We ran PBEsol at r2SCAN's lattice on the (O_N–Zr_Al) defect complex in wurtzite aluminum nitride (charge -2, C1 symmetry, atom: the defect's O, with 3 Al and 1 Zr as neighbours) and found that its Einstein frequency along the stiffest axis (all other atoms fixed) is 652 cm⁻¹. When the (Ga_Si–F_i) defect complex in 4H-silicon carbide (4H polytype, charge 0, Cs symmetry, atom: the defect's F, with 1 C and 1 Ga as neighbours) is calculated with PBEsol at r2SCAN's lattice, the Einstein frequency along the stiffest axis (all other atoms fixed) is 730 cm⁻¹. We ran HSE06 at r2SCAN's lattice on a Na_Hf center in monoclinic hafnium oxide [P21/c] (charge -3, C1 symmetry, atom: the defect's Na, with 7 O as neighbours) and found that its Einstein frequency along the stiffest axis (all other atoms fixed) is 284 cm⁻¹.